First-principles data

Q: What does rVV10 give for Ta3VS10 (Pm, No. 6)?
A: The E_f is -0.79 eV/atom.